Task: estimate the r2SCAN+rVV10 result for the etch step PF3(g) → F (on 1 In and 1 Zn) + PF2 (on 1 O) (PF3 breaking its P-F bond) on bare amorphous InGaZnO4 (1.16 nm² cell) (remark: not checked against measurements; one patch of a glass that a learned potential made).
Answer: activation barrier (from the adsorbed state) 0.40 eV, transition-state energy (relative to the separated reactants) -0.35 eV, reverse barrier 1.17 eV and overall barrier (largest rise from any state to a later one) 0.40 eV